Computed values

crystal	symmetry	case	method	remark	result
Li2AuGa	F-43m	Pb substituting for Ga, 12.5% Pb	PBEsol	-	a-axis length 6.230 Å; avg. dopant–NN distance (8 neighbors) 2.827 Å; per-atom volume change ΔV/V_0 2.811 %
barium disilicide (BaSi2)	P6/mmm, #191	-	PBE	-	DOS near E_F (about ±0.4 eV) 0.527 states/eV per atom
ordered InP0.6As0.4	I-4m2, #119	Si substituting for In (Si_In) (site 2 of 3), 20% Si	PBEsol	-	a-axis length 4.210 Å; unit cell dimension c 28.24 Å; avg. dopant–NN distance (4 neighbors) 2.381 Å; per-atom volume change ΔV/V_0 -5.360 %
Al3As2Bi	I-4m2, #119	-	PET-OMAD-S (machine-learned potential)	-	volume per atom 25.6 Å³ per atom
SnHf2SiO8	Imm2, #44	-	PBE	-	effective mass of electrons 0.37 m_e
Sc5InN6	C2/m	-	PBEsol	-	lowest zone-center optical phonon frequency (negative if imaginary) 154.4 cm⁻¹
Zr10SiAsSb6	P-31m, #162	-	LDA	-	DOS near E_F (about ±0.4 eV) 0.494 states/eV per atom; ΔH_mix relative to Zr5SiSb3 (P63/mcm) and Zr5AsSb3 (P63/mcm) 0.272 meV/atom
silicon carbide (SiC)	Pmma, #51	Al substituting for Si (Al_Si) (next to 4 C), 1 in 16	PET-OMat-S (machine-learned potential)	-	ΔE_sub -0.03 eV
cadmium titanate (CdTiO3)	Imma, #74	neutral Ti vacancy defect (Vac_Ti), 40-atom cell, from the pure elements	PBEsol	-	defect formation energy 15.08 eV
(010) orthorhombic barium iodide surface	Pnma, #62	5.4 Å film	PET-OMAD-S+D3(BJ) (machine-learned potential)	-	surface formation energy 0.26 J/m²
WGeSi	I4mm	(100) surface, 6.5 Å film	PBE	-	DOS near E_F (about ±0.2 eV) 0.733 states/eV per atom
antimony(III) telluride (Sb2Te3)	R-3m, #166	nanosheet, 1 layer	LDA	-	cleavage energy E_cl 0.33 J/m²
(100) orthorhombic nickel germanide surface	Pnma, #62	10.6 Å film	LDA	-	DOS near E_F (about ±0.2 eV) 0.462 states/eV per atom
Ge5SiAsP5	Cm, #8	nanosheet, 1 layer	HSE06@PBE	-	calculated E_gap 2.23 eV
(11-20) ferroelectric lithium niobate surface	-	10.4 Å film	vdW-DF2	-	valence band maximum below the vacuum level 7.00 eV
HfPtSi	F-43m, #216	neutral Pt vacancy defect (Vac_Pt), 24-atom cell	PBE	-	average outward relaxation of the first-neighbor shell around the defect -0.124 Å; maximum host-atom displacement Δr_max 0.276 Å
(010) NbW2MoSi8 surface	Cmmm, #65	11.9 Å film	PBE	-	work function Φ 4.48 eV
InGa2Al2P5	Imm2	Si substituting for Al (site 2 of 2), 10% Si	LDA	-	calculated maximum gap around the Fermi energy 1.202 eV; calculated energy separation between the highest filled and lowest empty states 0.000 eV
(010) CrAlB3 surface	Cm, #8	5.9 Å film	PBE	doubtful	DOS near E_F (about ±0.2 eV) 0.457 states/eV per atom
WAsBr	Pm, #6	-	r2SCAN+D3(BJ)	-	calculated E_gap 0.00 eV
Mg6CuSb	Amm2, #38	In substituting for Mg (In_Mg) (next to 10 Mg and 2 Sb), 8.33% In	r2SCAN	-	DOS near E_F (about ±0.4 eV) 0.307 states/eV per atom
copper (Cu)	-	thin (001)-oriented layer, about 11 Å thick, with Au for the outermost Cu	PBE+D3(BJ)	-	calculated E_gap 0.00 eV
matlockite-type bismuth chloride oxide	-	nanosheet, 1 layer	revTPSS	doubtful: it includes the strain energy of another functional's geometry	formation energy from the elements -1.35 eV per atom
(11-20) AlCu surface	R-3m, #166	5.5 Å film	PBEsol	-	average nearest-neighbor distance ⟨d_NN⟩ 2.473 Å; slab thickness d between the centres of the outermost atoms 4.049 Å; min. internuclear distance 2.434 Å